Calculated properties

4H-SiC, C–Ti complex (C(i)–Ti(Si)), 4H polytype, charge -1, spin 1/2, on the quasi-cubic site of Si, about Cs symmetry, nucleus: C with 1 C at 1.38 Å, 1 Si at 1.71 Å and 1 Ti at 1.91 Å, part of the defect and with the most spin by HSE06 => smallest-magnitude principal component of the carbon-13 HFC tensor 0.85 MHz, A(¹³C) principal value (second largest in magnitude) -3.42 MHz, ¹³C hyperfine tensor eigenvalue with the largest absolute value 136 MHz, core spin-polarisation contribution to the ¹³C Fermi contact term -54.3 MHz
C (#227), Be–vacancy pair (V(C)–Be(C)), charge -2, spin 1, about C3v symmetry, nucleus: C with 4 C at 1.54 Å, 2.46 Å from the atom with the most spin, mean of 6 alike by HSE06 => smallest-magnitude principal component of the carbon-13 HFC tensor 10.5 MHz, A(¹³C) principal value (second largest in magnitude) 10.6 MHz, ¹³C hyperfine tensor eigenvalue with the largest absolute value 15.9 MHz, core spin-polarisation contribution to the ¹³C Fermi contact term -1.65 MHz